Simulation summary

[r²SCAN+rVV10] hydroxylated α-Al2O3(0001), with 5.1 terminal OH and 5.1 bridging OH per nm², reaction O-H* + AlCl3 → O-AlCl2* + HCl (first ligand exchange), 1.37 nm² cell (remark: includes a rearrangement of the surface; other bonds change too): zero-point correction to the adsorption energy of the unreacted molecule = 0.10 eV